DFT results

r²SCAN run on RbU2O6 [No. 129] (remark: the magnetic order is undecided) finished: magnetization M = 0.0 μB per atom
r²SCAN run on RhPtCd2H2 [No. 123] finished: magnetization M = 0.0 μB per atom